pristine (0001) facet of α-phase Al2O3, reacted hexafluoroacetylacetone (enol) (split into C5HF6O2 (on Al) and H (on O)), coverage 0.73 per nm²; r²SCAN on r²SCAN+rVV10 geometries (remark: other products may be lower); shift of the vacuum level by the adsorbate (relative to the adsorbate-free surface) -0.12 eV
β-Si3N4(0001) slab terminated by 6.0 NH2 and 6.0 NH per square nanometer of surface, adsorbed product of the step N-Hf(NMe2)3* + N2H4 → N-Hf(NMe2)2(NHNH2)* + HNMe2 (earlier: Hf(NMe2)4 binds at N-H and loses NMe2 as HNMe2), coverage 0.67 per nm²; r²SCAN on r²SCAN+rVV10 geometries (remark: the product may have lower forms); shift of the vacuum level by the adsorbate (relative to the adsorbate-free surface) 0.43 eV
amorphous SiO2 with 4.1 OH per nm², intact adsorbed benzaldehyde, coverage 0.69 per nm²; r²SCAN on r²SCAN+rVV10 geometries (remark: one small patch, and a learned potential made the glass; the surface is metastable, as it has a lower form; at best metastable, as a reacted form is lower); shift of the vacuum level by the adsorbate (relative to the adsorbate-free surface) 0.10 eV
OH-terminated m-HfO2(-111) (terminal OH: 2.3 nm⁻², bridging OH: 2.3 nm⁻²), adsorbed product of the step O-H* + Hf(MeCp)2Me(OMe) → O-Hf(MeCp)2(OMe)* + CH4, coverage 0.76 per nm²; r²SCAN on r²SCAN+rVV10 geometries (remark: the product may have lower forms); shift of the vacuum level by the adsorbate (relative to the adsorbate-free surface) -0.89 eV
Si(100)-(2×1):H with H–Si–Si–H dimers, adsorbed product of the step Si-H* + InMe3 → Si-InMe2* + CH4, coverage 0.85 per nm²; r²SCAN on r²SCAN+rVV10 geometries (remark: the product may have lower forms); shift of the vacuum level by the adsorbate (relative to the adsorbate-free surface) -0.26 eV
bare amorphous InGaZnO4, reacted HCl (split into Cl (on Zn) and H (on O)), coverage 0.86 per nm²; r²SCAN on r²SCAN+rVV10 geometries (remark: one small patch, and a learned potential made the glass; other products may be lower); shift of the vacuum level by the adsorbate (relative to the adsorbate-free surface) -0.09 eV